When an O atom (bonded to 2 In and 2 Zn; 3.78 Å from the defect) at an O vacancy holding one H (charge +1; as H on metal; the missing O was bonded to 2 In and 1 Ga; nearest metals Ga at 1.8 Å, In at 2.3 Å, In at 2.4 Å, Ga at 3.3 Å and Zn at 3.4 Å) in low-density amorphous InGaZnO$_4$ (4.75 g/cm³) is calculated with HSE06 on r²SCAN geometries (remark: such values missed their lab check; a learned potential made the glass), the ¹⁷O quadrupolar coupling constant C_Q is 4.63 MHz.